First-principles data

CdPbAs2 in P-4m2 (at 2 GPa) was studied in DFT (LDA), where its mean Fermi velocity ⟨v_F⟩ equals 4.271 10⁵ m/s.

Within DFT (LDA), BaGd in Pm-3m (biaxially strained by -2% in the (001) plane) is found to have a mean Fermi velocity ⟨v_F⟩ of 1.355 10⁵ m/s, a maximum atom-resolved spin moment of 6.853 Bohr magnetons, a ΔE vs. the undeformed cell of -2.300 meV per atom and a mean biaxial stress (tension positive) of 0.570 GPa.

Within DFT (LDA), CuInAsCl in R3m (remark: doubtful) is found to have a mean Fermi velocity ⟨v_F⟩ of 4.615 10⁵ m/s.

Within DFT (LDA), Mn3Si in Pm-3m (constrained to the Ni3Si lattice) (remark: doubtful) is found to have a mean Fermi velocity ⟨v_F⟩ of 2.388 10⁵ m/s.

MoN in I4/mmm was studied in PBE+D3(BJ), where its mean Fermi velocity ⟨v_F⟩ equals 4.853 10⁵ m/s and its energy relative to the NiAs-type phase equals 323.9 meV per atom.

Within DFT-PBEsol, In2NSb in R3m (ε_[11-20] = +1.5%, uniaxial) (remark: doubtful) is found to have a mean Fermi velocity ⟨v_F⟩ of 5.172 10⁵ m/s.

TaZrN2 in P4/mmm was studied in DFT-PBE (remark: doubtful), where its mean Fermi velocity ⟨v_F⟩ equals 9.156 10⁵ m/s.

ZrNbN2 in P4/mmm was studied in DFT-PBEsol (remark: doubtful), where its mean Fermi velocity ⟨v_F⟩ equals 8.528 10⁵ m/s.

Within DFT-PBE, Ag in Im-3m is found to have a mean Fermi velocity ⟨v_F⟩ of 13.70 10⁵ m/s, a c11 of 81.46 GPa, a c12 of 90.31 GPa and a c44 of 52.57 GPa.

InAlSb2 in Cm (constrained to the InGaSb2 lattice) was studied in AM05 (remark: doubtful), where its mean Fermi velocity ⟨v_F⟩ equals 8.911 10⁵ m/s.

Within DFT-PBEsol, InGaNSb in R3m (+2% biaxial strain in the (0001) plane) (remark: doubtful) is found to have a mean Fermi velocity ⟨v_F⟩ of 4.666 10⁵ m/s and a ΔE vs. the undeformed cell of 6.152 meV per atom.

Within DFT-PBEsol, Ni2SnBi in P-6m2 (constrained to the Cu2SnBi lattice) (remark: doubtful) is found to have a mean Fermi velocity ⟨v_F⟩ of 5.903 10⁵ m/s.

Within DFT-PBEsol, NbW in R-3m (remark: doubtful) is found to have a mean Fermi velocity ⟨v_F⟩ of 4.883 10⁵ m/s.

Within DFT-r2SCAN, IrCo3 in Pm-3m (remark: doubtful) is found to have a mean Fermi velocity ⟨v_F⟩ of 4.093 10⁵ m/s.

Within DFT-PBE, MoTiN2 in P4/mmm is found to have a mean Fermi velocity ⟨v_F⟩ of 5.448 10⁵ m/s.

AgPb3 in Pm-3m was studied in DFT-r2SCAN (remark: doubtful), where its mean Fermi velocity ⟨v_F⟩ equals 5.523 10⁵ m/s.

L12 AuCu3 in Pm-3m was studied in DFT-PBE (remark: doubtful), where its mean Fermi velocity ⟨v_F⟩ equals 8.377 10⁵ m/s.

VMn in Pm-3m was studied in DFT-PBE, where its mean Fermi velocity ⟨v_F⟩ equals 4.966 10⁵ m/s.

MnCoAlSi in F-43m (ε_[111] = +0.75%, uniaxial) was studied in optB88-vdW, where its mean Fermi velocity ⟨v_F⟩ equals 3.269 10⁵ m/s, its ΔE vs. the undeformed cell equals 0.533 meV per atom and its axial stress under uniaxial loading (tensile positive) equals 2.033 GPa.

Within AM05, HfZrN2 in P-6m2 (under uniaxial strain of +1% in the [1-100] direction, other dimensions fixed) (remark: doubtful) is found to have a mean Fermi velocity ⟨v_F⟩ of 4.629 10⁵ m/s.

Within DFT-PBE, PtCoOSe in R3m (+1.5% uniaxial strain along [11-20]) is found to have a mean Fermi velocity ⟨v_F⟩ of 3.136 10⁵ m/s, a ΔE vs. the undeformed cell of 0.992 meV per atom and an axial stress under uniaxial loading (tensile positive) of 1.573 GPa.

Within DFT-PBEsol, CuPt in P-6m2 is found to have a mean Fermi velocity ⟨v_F⟩ of 7.297 10⁵ m/s.

VNbP2 in P3m1 (under 6 GPa pressure) was studied in DFT-PBE (remark: doubtful), where its mean Fermi velocity ⟨v_F⟩ equals 2.583 10⁵ m/s.

CoPdSi2 in P4mm was studied in DFT-PBE, where its mean Fermi velocity ⟨v_F⟩ equals 3.691 10⁵ m/s.